Computed values

PBE+D3 gives Ba2InSbSe5 in Cmc2_1 a formation enthalpy of -1.22 eV per atom.